DFT results

gas-phase reaction Ti(CH₃)Cl₃ + HCl → TiCl₄ + CH₄ by CCSD(T)//ωB97X-D3(BJ) (remark: the same calculation in ωB97M-V missed its lab check on transition metals' reaction enthalpies) -> reaction enthalpy at 298 K -156.3 kJ/mol
amorphous InGaZnO4 (cooled at 270 K/ps), O atom (bonded to 2 In and 2 Zn; 3.25 Å from the defect) at interstitial H (charge -1; as H on metal; nearest metals Ga at 1.6 Å, Ga at 2.0 Å, In at 2.6 Å, Zn at 3.5 Å and Zn at 3.5 Å) by DFT (r2SCAN) (remark: not checked against measurements; a learned potential made the glass; usually not the lowest form at this charge; without the cell's charged background, about 0.2 eV higher per unit of positive charge; with the core hole its sign may differ) -> initial-state O 1s binding-energy shift (relative to its element's mean in the defect-free film) -0.06 eV, initial-state O 1s binding-energy shift (relative to the same atom without the defect) -0.04 eV
gas-phase abstraction Ru(EtCp)2 + OH → Ru(cyclo[C(CH2CH2)CHCHCHCH])(EtCp) + H2O by r²SCAN-D4//ωB97X-D3(BJ) (remark: the same calculation in ωB97M-V missed its lab check on transition metals' reaction enthalpies) -> reaction enthalpy at 298 K -77.3 kJ/mol
dried amorphous SiO₂ surface with strained, exposed Si and a free OH density of 1.4 nm⁻², C atom (in C4H10Ga; bonded to 3 H and C; one of 2 alike) of reacted GaEt3 (split into C4H10Ga (on O) and C2H5 (on Si)), θ = 0.69 nm⁻² by PBEsol ΔSCF on r²SCAN+rVV10 geometries (remark: its lab check passed, but had no case like this; one small patch, and a learned potential made the glass; the surface is metastable, as it has a lower form; other products may be lower) -> core-level C 1s binding energy (from the vacuum level of the adsorbate-free surface, calibrated to one measured line) 290.24 eV
H-terminated Si(100)-(2×1), one H per dimer atom, after substituting F for 5.1 H per nm², 1.18 nm² surface cell by rev-vdW-DF2//r²SCAN+rVV10 (remark: r2SCAN+rVV10 missed its lab check on level shifts) -> shift of the vacuum level from the unmodified surface (against the potential deep in the slab) 1.15 eV
Rh(111): C₂H₄* → 2 CH₂* by harmonic transition-state theory on r²SCAN+rVV10//rev-vdW-DF2 (remark: the same calculation in rev-vdW-DF2 missed its lab check on barriers; the slab's lower magnetic state isn't used) -> log10 of the forward rate constant in s⁻¹ (200 °C) 0.2, log10 of the forward rate constant in s⁻¹ (300 °C) 2.4, log10 of the forward rate constant in s⁻¹ (400 °C) 3.9, log10 of the backward rate constant in s⁻¹ (300 °C, per site at unit coverages) 2.1, log10 of the reaction probability per collision from the gas (300 °C) -1.0
fcc Ag Σ3 (221̄)/(001) [11̄0] asymmetric tilt grain boundary by DFT (r2SCAN) (remark: not checked against measurements) -> work of separation 1.68 J/m²
reaction Ir(MeCp)(cod)* → Ir(cyclo[C(CH2)CHCHCHCH])(cod)* + H* on Ir(111) precovered with 0.6 (MeCp) per nm², 1.61 nm² cell, cod: 1,5-cyclooctadiene by harmonic transition-state theory on rev-vdW-DF2 (remark: this method missed its lab check on clean surfaces' barriers; may be too fast, as any rise to the separated fragments isn't counted) -> log10 of the forward rate constant in s⁻¹ (200 °C) 5.4, log10 of the forward rate constant in s⁻¹ (300 °C) 6.7, log10 of the forward rate constant in s⁻¹ (400 °C) 7.6